Within HSE12s, the tetragonal Ir2NiO6(001) surface (P42/mnm) (slab thickness = 4.6 Å) (remark: doubtful) is found to have a calculated band gap of 1.55 eV. Within HSE06 hybrid DFT, the (100) surface of ScNiC2 (P4/nmm) (6.7 Å film) is found to have a calculated band gap of 0.00 eV. the orthorhombic Zr3CoGe2(100) surface (Pnma) (slab thickness = 10.6 Å) was studied in OFR2, where its calculated band gap equals 0.00 eV. Within HSE06 hybrid DFT, the tetragonal AuSn5Sb4(100) surface (I4/mmm) (slab thickness = 6.4 Å) is found to have a calculated band gap of 0.00 eV. Within HSE06 hybrid DFT, antiperovskite Ca3SnO (Pm-3m) is found to have a calculated band gap of 0.41 eV. monoclinic VWGe4 (C2/m) was studied in r2SCAN meta-GGA, where its calculated band gap equals 0.00 eV. A (100) thin film of WRh2Co (t_film ≈ 8 Å, surface ∥ parent {0001}_hex) was studied in HSE06 hybrid DFT, where its calculated band gap equals 0.00 eV. Within optPBE-vdW, Pd2Cu3Ga8 (Cmmm) is found to have a calculated band gap of 0.00 eV. A (001) thin film of PbF3 (around 9 angstroms thick, outermost fluorine swapped out for bromine) was studied in r2SCAN meta-GGA, where its calculated band gap equals 2.69 eV. the monoclinic Ca4PtAu(001) surface (C2/c) (slab thickness = 8.2 Å) was studied in HSE06 hybrid DFT, where its calculated band gap equals 0.00 eV. Within HSE03, the hexagonal MgScPt(10-10) surface (P-62m) (slab thickness = 18.4 Å) is found to have a calculated band gap of 0.00 eV. Within r2SCANh, HgAl2Se2Te2 (C2) is found to have a calculated band gap of 2.00 eV. Within mBEEF, a two-dimensional crystal of monoclinic ordered SnSe1.5Te0.5 (Pm) (1-layer slab) is found to have a calculated band gap of 0.34 eV. Within HSE06 hybrid DFT, the rhombohedral PdNi3(10-10) surface (R-3m) (slab thickness = 5.9 Å) is found to have a calculated band gap of 0.00 eV. the tetragonal ordered Ga0.2Al0.8As(100) surface (I-4m2) (slab thickness = 8.0 Å) was studied in HSE06 hybrid DFT, where its calculated band gap equals 1.77 eV. the tetragonal Tl2SeI4(101) surface (I4/mmm) (slab thickness = 17.6 Å) was studied in HSE06 hybrid DFT, where its calculated band gap equals 2.16 eV. Within DFT (PBEsol), orthorhombic Ba5Sb4 (Cmce) is found to have a calculated band gap of 0.19 eV. the triclinic Sc3AuO6(100) surface (P-1) (slab thickness = 9.6 Å) was studied in HSE06 hybrid DFT, where its calculated band gap equals 3.73 eV. Within HSE06 hybrid DFT, a (110) thin film of LaCoPdP2 (~8 Å thick ({100} of the parent tetragonal lattice), outermost Co replaced by Ni) is found to have a calculated band gap of 0.00 eV. Within r2SCAN meta-GGA, the hexagonal SrMgGa4(11-20) surface (P-6m2) (slab thickness = 11.0 Å) is found to have a calculated band gap of 0.00 eV. Within DFT (PBEsol), the monoclinic NaO2Cl(110) surface (C2/c) (slab thickness = 12.9 Å) is found to have a calculated band gap of 2.39 eV. the monoclinic ScAg8Zn2(110) surface (C2/m) (slab thickness = 11.9 Å) was studied in HSEsol, where its calculated band gap equals 0.00 eV. the monoclinic NiFe2Se4(110) surface (C2/m) (slab thickness = 9.9 Å) was studied in BEEF-vdW (remark: doubtful), where its calculated band gap equals 0.00 eV. A (010) thin film of Nb3WMo2 (~8 Å thick ({100} of the parent tetragonal lattice), outermost Mo replaced by Cu) was studied in HISS, where its calculated band gap equals 0.00 eV. Within r2SCAN+SOC, monoclinic W3Al8 (C2/m) is found to have a calculated band gap of 0.00 eV. Within HSE06 hybrid DFT, the (110) surface of Ta4Ru5Zn (P4/mmm) (6.7 Å film) is found to have a calculated band gap of 0.00 eV. A (001) thin film of molybdenum (around 8 angstroms thick, outermost molybdenum swapped out for niobium) was studied in HSE06 hybrid DFT, where its calculated band gap equals 0.00 eV. hexagonal Ni6In2SnSb (P-6m2) was studied in DFT-LDA, where its calculated band gap equals 0.00 eV. Within HSE12s, a (010) thin film of ZrRuIn (~12 Å thick ({001} of the parent tetragonal lattice), outermost In replaced by Ga) is found to have a calculated band gap of 0.00 eV. Within r2SCAN meta-GGA, LiCu3 (R-3m) is found to have a calculated band gap of 0.00 eV. Within HSE06 hybrid DFT, rhombohedral ordered ZrPtGe0.5Si0.5 (R3m) is found to have a calculated band gap of 1.67 eV. the tetragonal ZrPd2Au(100) surface (I4/mmm) (slab thickness = 6.0 Å) was studied in HSE06 hybrid DFT, where its calculated band gap equals 0.00 eV.